Computed values

- monoclinic AgCu7PbN3 [Cm, No. 8], far pair: GGA-PBEsol (remark: doubtful: the cells may differ in a second way, such as a distortion that only some of them made, so their differences needn't come from the stated change) closest separation of the Pb atom pair 4.831 Å
- triclinic Pd2Ga9Pb [P1, No. 1], middle pair: GGA-PBEsol closest separation of the Pb atom pair 4.338 Å